Simulation summary

1. bare cubic TaN(100), distorted, surface Ta atom (bonded to 5 N and H, and to C of the adsorbate; 0.7 Å below the adsorbate-free surface's top heavy atom) beside intact adsorbed SiMe3(NHSiMe3), coverage 0.65 per nm²: r2SCAN ΔSCF on r2SCAN+rVV10 geometries (remark: its lab check passed, but had no case like this; the thin slab distorts; the surface is metastable, as it has a lower form; the slab is probably too thin, so it may be 0.4 eV off; at best metastable, as a reacted form is lower) Ta 4f7/2 relative binding energy (substrate line set to zero) -0.17 eV, Ta 4f7/2 CLS in the initial-state approximation, relative to the substrate peak -0.26 eV, final-state (screening) contribution to the Ta 4f7/2 binding energy shift from the substrate line 0.09 eV